Calculations on rhombohedral Li13Mg3Pd5Ge5Te3 (space group R3m, no. 160) with r2SCAN+rVV10 yield a lowest plasma energy Ep over electric-field directions of 0.10 eV, an intermediate-to-maximum principal plasma frequency ratio of 1, a flat-surface solar absorptance of 45 %, a luminous transmittance in daylight (10 nm film) of 84 %, a −ε1/ε2 at 633 nm of 0.80 and a reflectance at 633 nm of 43 %.

With r2SCAN+U, we obtain for orthorhombic Ba4Cu2Sc2O9 (space group Fmmm, no. 69) (remark: without scattering by spins) a κL along a at 300 K (BTE, r2SCAN+U) of 3.42 W/(m K), a lattice contribution to the thermal conductivity along b at 300 K (Peierls–Boltzmann equation, r2SCAN with a Hubbard U correction) of 3.45 W/(m K), a lattice thermal conductivity along the c axis at 300 K (BTE, r2SCAN+U) of 2.84 W/(m K), a phonon thermal conductivity κph in the direction where it is highest, from the Boltzmann equation with r2SCAN+U at 300 K of 3.45 W/(m K) and an average lattice thermal conductivity of the isotopically pure crystal at 300 K (BTE, r2SCAN+U) of 3.24 W/(m K).

Calculations on ilmenite-type MnGeO3 (space group R-3) with r2SCAN+U yield a bulk modulus B0 of 184 GPa.

With r2SCAN meta-GGA, we obtain for WReB (space group Ima2) a formation enthalpy of -0.26 eV atom⁻¹.

With r2SCANh, of the electrons alone, at long wavelengths, we obtain for SrHg3Ti4O12 (space group R3) a refractive index anisotropy (Δn) of 0.046 and a n of 2.491.

With r2SCAN meta-GGA, we obtain for monoclinic Ba5YO6 (space group C2/m, no. 12) a volumetric mass density of 6.16 g cm⁻³, an E_compound − E_competing phases of 33 meV per atom, a cohesive energy of 5.47 eV atom⁻¹ and a density of states at the Fermi level of 0.16 per eV per atom.

With DFT-LDA, we obtain for cubic PdGa2 (space group Fm-3m, no. 225) a bulk modulus B0 of 122 GPa.

Calculations on CsAuSiTe3 (space group P213) with r2SCAN+rVV10 yield a calculated E_gap of 1.23 eV.

With r2SCAN+rVV10, we obtain for rhombohedral KAg3Sn4Si6As12 (space group R3m, no. 160) a formation enthalpy of -0.14 eV atom⁻¹.

Calculations on rhombohedral ScInSe2 (space group R-3m, no. 166) with r2SCAN+rVV10 yield a lightest principal electron mass of 0.69 mₑ, an effective electron mass mn* in the direction of largest mass of 3.59 mₑ, an interband spacing to the next-higher band at the electron band edge of 0.49 eV, a minimum CB to CB+1 separation ΔE_min around the CBM of 0.03 eV, an absolute CBM offset between spin channels of 0.00 eV and a lowest hole effective mass in any crystal direction of 0.11 mₑ.

Calculations on orthorhombic Na5C4S2 (space group Immm, no. 71) with r2SCAN meta-GGA yield a volumetric mass density of 1.97 g cm⁻³, an E_compound − E_competing phases of 49 meV per atom, a cohesive energy of 4.45 eV atom⁻¹ and a density of states at the Fermi level of 0.13 per eV per atom.

Calculations on a (101) slab of orthorhombic SmNiB4 (space group Pbam, no. 55) (no spin) with r2SCAN meta-GGA yield a specific surface energy of 1.90 J/m2.